Calculated properties

free-standing (011) slab of polar orthorhombic (Pca21) HfO2 with 8 cation layers, pristine surfaces, polar along [001], lateral lattice parameters relaxed, initial cell areas, faces identified by the initial polarization
functional: r2SCAN+rVV10
remark: not checked against measurements; the film left that phase as it relaxed, and what it became depends on the search
average bond length d_avg in cation layer 7 counted from the face on the positive side of the polarization: 2.128 Å
average bond length d_avg in cation layer 8 counted from the face on the positive side of the polarization: 2.100 Å

vacuum-separated Hf0.5Zr0.5O2 (001) slab containing 7 cation layers and constructed from the monoclinic structure (space group P21/c), Hf/Zr/Hf/Zr plane sequence, bare faces
functional: r2SCAN+rVV10
remark: not checked against measurements
mean bond length in cation plane 7 from the higher-E_vac surface: 2.061 Å

free-standing (001) slab of polar orthorhombic (Pca21) ZrO2 with 7 cation layers, uncapped clean surfaces, c-axis polar, sides named for the polarization inherited from the bulk on cutting
functional: r2SCAN+rVV10
remark: not checked against measurements; the film left that phase as it relaxed, and what it became depends on the search
average bond length d_avg in cation layer 7 counted from the face on the positive side of the polarization: 2.066 Å